Compound  Case  Method  Remark  Result
low quartz (silica)  As–C defect pair (As$_{Si}$–C$_{Si}$), charge 0, spin 1/2, about C1 symmetry, nucleus: As with 4 O at 1.73 to 1.90 Å, part of the defect and with the most spin  r²SCAN on HSE06 geometries  this charge is never the stable one; the isotropic part lacks core polarization; in a test radical the isotropic part was over 25% off the all-electron value  A$_{iso}$(⁷⁵As) 3712 MHz; ⁷⁵As dipolar hyperfine coupling A$_{dip}$ (A∥ = A$_{iso}$ + 2A_dip) 81.1 MHz
H-covered 3C-SiC(001)-2×1  band of the bend of SiH bonded to two C and Si (the higher in wavenumber of 2 such; 3 modes per cell) at the reacting site before the step CH3(g) + H* → CH4(g) (at a surface Si atom), supercell cross-section 1.5 nm²  r²SCAN+rVV10  less sure, as it couples to atoms that were held  intensity-weighted harmonic frequency ΣI_iω_i/ΣI_i 752 cm^-1; harmonic wavenumber ν̃ of the deuterated analogue (D instead of H) 564 cm^-1
gaseous Ti(O)H  name: hydridooxotitanium  binary-encounter-Bethe (BEB) theory on Hartree-Fock orbitals with an ωB97M-V threshold  not checked against measurements; its ionization threshold is unsure; Hartree-Fock's electronic state may differ from DFT's  total electron ionization cross section at 10 eV 0.507 Å²; total electron ionization cross section at 12 eV 1.06 Å²; total electron ionization cross section at 15 eV 2.21 Å²; total electron ionization cross section at 20 eV 3.71 Å²; total electron ionization cross section at 30 eV 5.36 Å²; total electron ionization cross section at 50 eV 6.43 Å²
otherwise H-covered 4H-SiC(000-1)  reaction Cl* → Cl(g) (desorption of a radical) at a surface C atom, with an H-terminated C neighbour, 0.98 nm² supercell  ωB97M-V//r²SCAN+rVV10  not checked against measurements  ΔE$_{des}$ 3.91 eV